Si(111), with one H on each top Si atom, etch step (*Si)GeH2(OH) + HF(g) + H2O(g) → *SiH + GeH2F(OH)(g) + H2O(g) (HF breaking the last Ge-Si back bond, with H2O as the proton's relay), 1.15 nm² cell
functional: HSE06-D3(BJ)//r²SCAN+rVV10 with a CCSD(T) cluster correction
remark: r2SCAN+rVV10 missed its lab check on barriers; a higher saddle may lie on the way; a lower path may exist; the reference surface relaxed to a lower form; the saddle covers only part of the step
barrier height ΔE‡ above the adsorbed pre-reaction complex: 2.06 eV
saddle-point energy relative to the separated-reactant asymptote: 1.21 eV
activation energy of the reverse reaction starting from the adsorbed products: 1.88 eV

bixbyite In2O3 (space group Ia-3), Rh on In's site, charge +2, spin 1, on the In site with 6 O at a mean 2.18 Å, about Ci symmetry, nucleus: In with 6 O at 2.10 to 2.27 Å, 3.87 Å from the atom with the most spin, mean of 2 alike
functional: PBEsol on HSE06 geometries
remark: the isotropic part lacks core polarization
indium-115 isotropic HFC constant: -10.8 MHz
axial component of the ¹¹⁵In hyperfine tensor, (A∥ − a$_{iso}$)/2: 1.26 MHz

hexagonal lanthana, complex of a Hf substitutional on La and a Hf substitutional on La (Hf$_{La}$–Hf$_{La}$), charge +1, spin 1/2, about C1 symmetry, nucleus: La with 7 O at 2.40 to 2.85 Å, 5.08 Å from the atom with the most spin
functional: PBEsol on HSE06 geometries
remark: this charge is never the stable one; the isotropic part lacks core polarization
A$_{iso}$(¹³⁹La): -5.25 MHz
axial component T of the ¹³⁹La A-tensor (A∥ = a$_{iso}$ + 2T): 3.53 MHz

aluminum (space group Fm-3m), Br diffusing interstitially, at 1 bar Br$_{2}$, assuming a dilute solution and no compound formation
functional: r²SCAN + harmonic transition-state theory
remark: not checked against measurements; the small cell strains the interstitial, raising its energy; the small cell strains the saddle, raising its energy; the barrier differs much at the rougher settings that chose the path
log10 permeability in atoms/(m·s) at 100 °C: -53.3
log10 permeability in atoms/(m·s) at 400 °C: -21.5
log10 permeability in atoms/(m·s) at 800 °C: -6.7

substitutional Ni atom in the top layer of Mo(100)
functional: BEEF-vdW on rescaled rev-vdW-DF2 geometries
remark: the same calculation in rev-vdW-DF2 missed its lab check on pure metals
substitutional incorporation energy of Ni from its ferromagnetic elemental solid, with the displaced Mo placed in solid Mo: -0.78 eV

a-In-Zn-O (cation ratio In:Zn = 1:3), O atom (bonded to 2 In and 2 Zn; to 3 In and 2 Zn without the defect; 3.26 Å from the defect) at an O vacancy (charge +2; the missing O was bonded to 1 In and 3 Zn; nearest metals Zn at 2.3 Å, In at 2.3 Å, Zn at 2.6 Å, Zn at 2.7 Å and Zn at 2.7 Å)
functional: r²SCAN
remark: such values missed their lab check; a learned potential made the glass
C_Q (e²qQ/h) of ¹⁷O: 0.93 MHz
quadrupole asymmetry parameter η: 0.57

GaSb (F-43m) with In on 3.12% of the Ga sites (5.5×10²⁰ cm⁻³), periodic array of neutral dopants, at the undoped r2SCAN+rVV10 lattice, no spin-orbit coupling
functional: TASK on r²SCAN geometries
remark: not checked against measurements
doping-induced valence band edge shift (aligned at the host cores): 0.014 eV
unfolded spectral weight of the valence band maximum: 99 %
In character at the top of the valence band: 0.9 %
conduction-band shift ΔE$_{c}$ relative to the undoped crystal, aligned at the host cores: 0.034 eV
CBM spectral weight: 99 %
indium character of the conduction band edge: 0.4 %

ordinary near-interfacial Si–Si bond in a SiO$_{2}$-on-Si$_{0.75}$Ge$_{0.25}$(001) stack (Si$_{0.75}$Ge$_{0.25}$ strained to a$_{∥}$ = a_Si), 1.6 Å into the Si0.75Ge0.25 from interface 1, total charge 0, reaction: Si-Si + H2S → Si-SH + H-Si
functional: RPBE
remark: one path at one site in one model; an end point may not be fully relaxed; more than one step, with one saddle converged; the products have a lower arrangement; not checked against measurements
reverse activation energy: 0.93 eV

the gas-phase oxidative addition Rh(hfac)(CO)2 + CH3OH → RhH(CH3O)(hfac)(CO)2, hfac: hexafluoroacetylacetonate
functional: ωB97X-D3(BJ)
remark: a species has a lower, rearranged form
charge on the rhodium centre in the product by Hirshfeld partitioning: 0.46 e

hydroxylated α-cristobalite SiO$_{2}$(101) (single silanols, 4.9 OH/nm²), reaction O-H* + SiH3Me → O-SiH2Me* + H2 (first ligand exchange), 1.63 nm² surface cell
functional: HSE06-D3(BJ)//r²SCAN+rVV10 with a CCSD(T) cluster correction
remark: not checked against measurements
adsorption energy E$_{ads}$ of the reactant (negative = exothermic): -0.35 eV
ΔE from infinitely separated reactants to infinitely separated products: -1.03 eV
energy of reaction with all products still adsorbed, relative to the isolated reactants: -1.08 eV
ΔE$_{des}$ (gaseous product): 0.05 eV

cobalt disilicide (space group Fm-3m), single additional Sb atom, occupying a Si site after displacing its Si atom
functional: PBEsol
remark: not checked against measurements; a lower pair with a displaced host atom isn't counted; probably only metastable against splitting into two defects
ΔE$_{f}$ relative to the most stable Sb site (Co-rich limit set by E$_{f}$ = 0 for a native defect): 1.75 eV
ΔE$_{f}$ relative to the most stable Sb site (Si-rich limit set by E$_{f}$ = 0 for a native defect): 1.32 eV
relative formation energy of Sb (most stable site = 0) at chemical potentials midway between the two limits: 1.53 eV

gaseous SeOF, name: fluorooxoselenium
functional: binary-encounter-Bethe (BEB) theory on Hartree-Fock orbitals with an ωB97M-V threshold
remark: this method missed its lab check
peak total electron-impact ionisation cross-section: 5.36 Å²

amorphous In-Zn oxide (In:Zn = 5:1), O atom (bonded to 3 In at 2.00 to 2.12 Å), defect-free, quenched sample 4
functional: r²SCAN with semicore states
remark: such values missed their lab check; a learned potential made the glass
C_Q (e²qQ/h) of ¹⁷O: 4.25 MHz

unsupported (110) nanosheet comprising 4 cationic layers of orthorhombic Pbcn-Hf$_{0.5}$Zr$_{0.5}$O$_{2}$, indices defined for lattice constants 5.0, 5.7, 5.2 Å, hafnium and zirconium occupying alternate planes, double-sided adsorption with 3 H$_{2}$O per side in a 39 Å² cell
functional: r²SCAN+rVV10
remark: not checked against measurements; it may have no barrier to the lower form; some molecules are loosely bound and turn easily; sensitive to the arrangement of H; only metastable
mean Bader charge of H2O bound to no cations (at the face with the higher vacuum level): 0.00 e

2H-aluminum nitride, complex of a Li substitutional on Al and an Y substitutional on Al (Li$_{Al}$–Y$_{Al}$), charge -1, spin 1/2, about Cs symmetry, nucleus: Li with 4 N at 1.95 to 2.18 Å, part of the defect, 2.18 Å from the atom with the most spin
functional: PBEsol on HSE06 geometries
⁷Li isotropic hyperfine coupling constant: 0.82 MHz
lithium-7 axial hyperfine parameter (A∥ − a$_{iso}$)/2: 1.45 MHz
⁷Li quadrupolar coupling constant C$_{Q}$: -0.27 MHz
spin-up minus spin-down electron count in the atom's Voronoi cell: 0.015 electrons

a-In-Ga-O (cation ratio In:Ga = 3:1), In atom (neighbours O at 2.09, 2.14, 2.20, 2.28 and 2.51 Å; H at 1.86 Å; nearest metal In at 3.06 Å; 1.86 Å from the defect) at an O vacancy holding one H (charge +1; as H on metal; the missing O was bonded to 3 In and 1 Ga; nearest metals In at 2.0 Å, In at 2.4 Å, Ga at 2.5 Å, In at 2.6 Å and In at 2.8 Å)
functional: LAK ΔSCF on r²SCAN geometries
remark: not checked against measurements; a learned potential made the glass; includes a lasting rearrangement of the glass; without the cell's charged background, about 0.2 eV higher per unit of positive charge
In 3d core-level shift (CLS) from the mean In binding energy in the pristine film: 0.04 eV

cubic gallium phosphide, complex of a S substitutional on P and a S substitutional on P (S$_{P}$–S$_{P}$), charge state +1, total spin 1/2, approximate point group C2v
functional: HSE06
remark: this charge is never the stable one
combined contribution of all gallium atoms to the net spin magnetisation: 0.53 electrons
combined contribution of all phosphorus atoms to the net spin magnetisation: 0.26 electrons
combined contribution of all sulfur atoms to the net spin magnetisation: 0.21 electrons

gaseous RhF3, name: rhodium trifluoride
functional: binary-encounter-Bethe (BEB) theory on G0W0 levels//ωB97X-D3(BJ)
remark: not checked against measurements
100 eV total electron ionisation (EI) cross-section: 8.63 Å²
200 eV total electron ionisation (EI) cross-section: 7.84 Å²
500 eV total electron ionisation (EI) cross-section: 5.16 Å²
1000 eV total electron ionisation (EI) cross-section: 3.28 Å²

a-InGaZnO$_{4}$ (6.9 OH/nm²), band of the O-H stretch of weakly hydrogen-bonded OH bonded to Ga and W (one mode per cell) at the reacting site before the step O-WF5* + H2O → O-WF4(OH)* + HF (earlier: WF6 binds at O-H and loses F as HF), 1.2 nm² supercell
functional: rev-vdW-DF2
remark: such values missed their lab check in r2SCAN+rVV10; one small patch, and a learned potential made the glass
harmonic wavenumber: 3521 cm⁻¹

reaction NiCp(NO)(g) + SiCl4(g) + 5 H2(g) → NiSi(s) + CpH(g) + 4 HCl(g) + NH3(g) + H2O(g)
functional: ωB97M(2) with measured sublimation enthalpies and rev-vdW-DF2's formation energy of the solid
remark: the same calculation in ωB97M-V missed its lab check
reaction enthalpy at 298 K: -0.74 eV

copper (space group Fm-3m), free-standing (110) slab, 1.14 nm thick,, slab of 9 atomic layers, ordered N adlayer (5.5 atoms/nm²) on the top surface, 300 K, transport along [001]
functional: r²SCAN
remark: not checked against measurements; the adsorbed layer is unstable against desorbing as molecules
width-normalized ballistic conductance at ΔE$_{F}$ = -0.2 eV: 8.05 G₀/nm
width-normalized ballistic conductance at ΔE$_{F}$ = -0.1 eV: 8.86 G₀/nm
width-normalized ballistic conductance at ΔE$_{F}$ = +0.1 eV: 8.88 G₀/nm
width-normalized ballistic conductance at ΔE$_{F}$ = +0.2 eV: 9.23 G₀/nm

sinoite (disilicon dinitride oxide), complex of a B substitutional on Si and a C substitutional on N (B$_{Si}$–C$_{N}$), charge -1, spin 1/2, about C1 symmetry, nucleus: Si with 1 O at 1.63 Å and 3 N at 1.70 to 1.74 Å, 4.2 Å from the atom with the most spin
functional: HSE06
spin-up minus spin-down electron count in the atom's Voronoi cell: 0.003 electrons
s-orbital spin population in the atom's PAW sphere: 0.001 electrons
site-projected net spin of p character (PAW sphere): 0.001 electrons

alpha-Al2O3 (space group R-3c), Si on Al's site next to Zr on Al's site, charge -1, spin 1/2, about C1 symmetry, nucleus: O with 2 Al at 1.73 to 1.74 Å and 1 Zr at 2.10 Å, 2.1 Å from the atom with the most spin
functional: HSE06
remark: this charge is never the stable one
isotropic hyperfine interaction with the oxygen-17 nucleus: -1.20 MHz
axial component of the ¹⁷O hyperfine tensor, (A∥ − A$_{iso}$)/2: -5.31 MHz
quadrupolar coupling constant χ of oxygen-17: -2.74 MHz
η: 0.32
spin-up minus spin-down electron count in the atom's Voronoi cell: 0.053 electrons
site-projected net spin of p character (PAW sphere): 0.012 electrons

Au (space group Fm-3m), Si on Au's site at the coherent twin boundary on (111), relative to its site in the bulk
functional: RPBE on rescaled r²SCAN geometries (VASP)
remark: not checked against measurements
relative energy of the site with local hexagonal stacking at a distance of 0.0 Å from the middle of the fault: -0.017 eV
segregation energy in a cubic-stacked layer 2.4 Å from the fault centre: -0.009 eV